Calculated properties

Task: estimate the DFT-HSE06 result for a complex of aluminum-site boron and aluminum-site calcium in wurtzite AlN (charge 0, spin 1/2, about Cs symmetry, nucleus: Al with 4 N at 1.82 to 1.91 Å, 1.91 Å from the atom with the most spin, mean of 2 alike) (remark: the isotropic part lacks core polarization).
Answer: ²⁷Al isotropic hyperfine coupling constant -26.0 MHz and ²⁷Al dipolar hyperfine coupling b (A_∥ = a_iso + 2b) 1.27 MHz

Q: What does DFT-HSE06 give for F on O's site next to Mg on Al's site in α-Al2O3 in R-3c (charge -1, spin 1/2, about C1 symmetry, nucleus: Al with 5 O at 1.83 to 2.00 Å, 2.69 Å from the atom with the most spin) (remark: this charge is never the stable one; the isotropic part lacks core polarization)?
A: The ²⁷Al isotropic hyperfine coupling constant is 208 MHz and the ²⁷Al dipolar hyperfine coupling b (A_∥ = a_iso + 2b) is 10.4 MHz.